## ordered Rb₀.₄K₀.₆F [C2/m]
r2SCAN results
electron DOS effective mass: 0.55 m_e
effective DOS N_c (T = 300 K): 1e+19 per cm³
ΔE to next CB: 1.76 eV
hole eff. mass: 19 m_e
m_dh*: 14 m_e
N_V (300 K): 1.3e+21 per cm³

## Na[B(OH)3][B3O3F2(OH)2] [P-1]
r2SCAN results
electron DOS effective mass: 0.60 m_e
effective DOS N_c (T = 300 K): 1.2e+19 per cm³
ΔE to next CB: 1.65 eV
hole eff. mass: 13 m_e
m_dh*: 11 m_e
N_V (300 K): 9.4e+20 per cm³

## Bi₂V₃(PO₄)₆ [P1]
r²SCAN+U results
electron DOS effective mass: 10 m_e
effective DOS N_c (T = 300 K): 8.3e+20 per cm³
energy offset of the next same-spin conduction band: 0.01 eV
spin splitting between the conduction band edges: 0.16 eV
hole eff. mass: 44 m_e
m_dh*: 13 m_e

## SrLuGe₄N₇ [P6₃mc]
r2SCAN results
electron DOS effective mass: 0.26 m_e
effective DOS N_c (T = 300 K): 3.4e+18 per cm³
ΔE to next CB: 0.66 eV
hole eff. mass: 2.3 m_e
m_dh*: 6.1 m_e
N_V (300 K): 3.8e+20 per cm³

## RbK₂AgBr₄ [Cmcm]
r²SCAN+rVV10 results
electron DOS effective mass: 0.44 m_e
effective DOS N_c (T = 300 K): 7.2e+18 per cm³
ΔE to next CB: 0.34 eV
hole eff. mass: 3.0 m_e
m_dh*: 3.8 m_e
N_V (300 K): 1.9e+20 per cm³

## Ca₂OSe [P4/nmm]
r2SCAN results
electron DOS effective mass: 0.54 m_e
effective DOS N_c (T = 300 K): 1e+19 per cm³
ΔE to next CB: 0.75 eV
hole eff. mass: 1.0 m_e
m_dh*: 2.9 m_e
N_V (300 K): 1.2e+20 per cm³

## BaMo2TeO9 [P21]
r2SCAN results
electron DOS effective mass: 11 m_e
effective DOS N_c (T = 300 K): 9.4e+20 per cm³
ΔE to next CB: 0.00 eV
hole eff. mass: 6.9 m_e
m_dh*: 8.5 m_e
N_V (300 K): 6.2e+20 per cm³

## C7H14CdN2O11P2 [P-1]
r²SCAN+rVV10 results
electron DOS effective mass: 23 m_e
effective DOS N_c (T = 300 K): 2.7e+21 per cm³
ΔE to next CB: 0.00 eV
hole eff. mass: 6.4 m_e
m_dh*: 4.5 m_e
N_V (300 K): 2.4e+20 per cm³